| Compound | Case | Theory | Remark | +2/+1 trap level above the valence band edge of amorphous In2O3 [eV] |
|---|---|---|---|---|
| oxygen-vacancy–nitrogen complex near the interface of an amorphous HfO2 film on amorphous In2O3 | 5.4 Å into the a-HfO2 from interface 1 | DFT (r2SCAN) | one site in one model; a metastable level in HSE06; the defect moves or rebonds away from this site; includes a wider rearrangement of the stack; the same calculation in HSE06 missed its lab check | 0.74 |